DFT results

| Formula | Case | Method | Remark | Net Si growth per cycle (300 °C) [atoms/nm²] | Net Ti growth per cycle (300 °C) [atoms/nm²] | Net Si growth per cycle (400 °C) [atoms/nm²] | Net Ti growth per cycle (400 °C) [atoms/nm²] |
|---|---|---|---|---|---|---|---|
| thermal ALD of TiSi2 on Si-terminated C54-TiSi2(111) from Ti(N(CH3)2)2Cl2, then Si3H8 | doses: 10 Pa for 2 s then 100 Pa for 10 s, with 5 s purges | a mean-field microkinetic model on r²SCAN+rVV10//rev-vdW-DF2 (worse than guessing on published processes) | this model missed its lab check; growth from the precursor alone may be false; the model has no sink for the precursor's carbon, so any that stays limits growth; some by-products' volatility is assumed; saturation is unsure, as dense layers rebuild the surface; no growth of TiSi2, with solid SiC favoured; that may be false, as this functional puts deposition too far uphill; the precursor alone deposits more if its residues can form a compound | 0.037 | 0.018 | 0.048 | 0.024 |